{"formula": "indium(II) sulfide", "sg": "Pnnm", "case": "S-site N", "xc": "the study of a defect (r2SCAN, against HSE06's band edges)", "defect formation energy for a midgap Fermi level, minimized over the allowed atomic chemical potentials [eV]": 2.27}
{"formula": "La5YS8", "sg": "I-4", "xc": "a learned potential, on slabs that it relaxed and DFT didn't", "Wulff-averaged surface energy from slabs optimized by a machine learning interatomic potential without DFT relaxation [J m⁻²]": 0.91, "percentage area of the dominant form in the equilibrium habit, from slabs optimised with a machine-learned interatomic potential and not DFT [%]": 17, "flatness of the Wulff polyhedron based on surface slabs relaxed only with a machine-learned force field": 1.047, "equilibrium crystal shape (ECS) elongation from MLFF-relaxed slabs without DFT relaxation": 1, "sphericity Ψ of the Wulff construction from slabs optimized with a machine-learned interatomic potential and not with DFT": 0.98}
{"formula": "SrIrGe3", "sg": "I4mm", "xc": "DFT-r2SCAN", "ρ_calc [g/cm^3]": 8.16, "decomposition energy (negative if stable) [meV atom⁻¹]": -44, "cohesive energy of the solid [eV atom⁻¹]": 4.69, "electronic DOS g(EF) [per eV per atom]": 0.32}
{"formula": "Pt3Si2", "sg": "Cmcm", "case": "(110) surface", "xc": "DFT-r2SCAN", "work function [eV]": 4.98}
{"formula": "NaCuTiS3", "sg": "Pnma", "case": "(100) surface", "xc": "r2SCAN+rVV10", "electron affinity (semilocal DFT) [eV]": 3.12, "E_vac − E_VBM (semilocal DFT) [eV]": 3.38}
{"formula": "HoNbB4", "sg": "P6/mmm", "xc": "DFT-r2SCAN", "remark": "4f moments left out", "net magnetization [μB per atom]": 0.00}
{"formula": "C54 titanium disilicide", "case": "(131) surface, slab: large", "xc": "the study of adsorption in BEEF-vdW (on RPBE's structures)", "BEEF-vdW ensemble uncertainty in the O adsorption energy [eV]": 0.26}
{"formula": "KZn11", "sg": "I41/amd", "xc": "DFT-r2SCAN", "remark": "another defect is cheaper", "ΔE for the lowest-energy site swap of two unlike atoms [eV]": 2.99}
{"formula": "SrPd2As2", "sg": "I4/mmm", "xc": "r2SCAN+rVV10", "B0 [GPa]": 95}
{"formula": "Tb3Cu4Ge4", "sg": "Immm", "case": "(011) surface", "xc": "DFT-r2SCAN", "work function [eV]": 3.73}
{"formula": "Nb2Mn3Al", "sg": "P63/mmc", "case": "(11-22) surface", "xc": "DFT-r2SCAN", "surface energy per unit area [J m⁻²]": 2.27}
{"formula": "cadmium germanium nitride", "sg": "Pmc21", "case": "(120) surface", "xc": "DFT-r2SCAN", "surface energy per unit area [J m⁻²]": 1.33}
{"formula": "rock-salt baria", "sg": "Fm-3m", "xc": "derived from r2SCAN, and from the RPA on the lowest face (on RPBE's orbitals, with r2SCAN's relaxation)", "RPA-based ideal brittle fracture toughness KG [MPa √m]": 0.297}
{"formula": "Ag5Se3", "sg": "P-1", "xc": "TASK", "calculated VBM–CBM gap [eV]": 0.00}
{"formula": "Ga10Si2O19", "sg": "Pm", "xc": "DFT-r2SCAN", "shear elastic modulus [GPa]": 49, "tensile modulus [GPa]": 127}
{"formula": "Ba3AlAs3", "sg": "Cmce", "xc": "DFT-r2SCAN", "calculated VBM–CBM gap [eV]": 0.97}
{"formula": "Dy5Zn3", "sg": "I4/mcm", "xc": "DFT-r2SCAN", "B0 [GPa]": 57}
{"formula": "ScOsB2", "sg": "Pnma", "xc": "r2SCAN+rVV10", "shear elastic modulus [GPa]": 142, "tensile modulus [GPa]": 357}
{"formula": "Cs3Hg6Bi", "sg": "R3m", "xc": "r2SCAN+rVV10", "flatness of the equilibrium crystal habit": 1.001, "area-averaged γ of the equilibrium crystal shape (ECS) [J m⁻²]": 0.30}
{"formula": "Ba4MnRe2O12", "sg": "R-3m", "xc": "DFT-r2SCAN", "largest site-resolved magnetic moment [μ_B]": 4.12, "saturation magnetic polarisation Js [T]": 0.00, "ferromagnetic stabilization energy relative to the lowest competing magnetic order [meV per magnetic atom]": -9}
{"formula": "CrMnPt6", "sg": "P4/mmm", "case": "neutral Mn vacancy, Mn-rich growth conditions", "xc": "DFT-r2SCAN", "defect formation enthalpy ΔHf [eV]": 2.58}
{"formula": "Mn3Co4Ga", "sg": "Im-3m", "xc": "DFT-r2SCAN", "calculated VBM–CBM gap [eV]": 0.00}
{"formula": "ScSiTe3", "sg": "P-31m", "xc": "r2SCAN with spin-orbit coupling", "r²SCAN linear spin-splitting constant α_CBM [eV Å]": 0.00, "proportion of Rashba-type spin texture at the CB edge calculated with r²SCAN [%]": 0.00, "r2SCAN VBM valley splitting [meV]": 0.000}
{"formula": "defect chalcopyrite HgAl2Se4", "xc": "r2SCAN+rVV10", "calculated VBM–CBM gap [eV]": 1.96}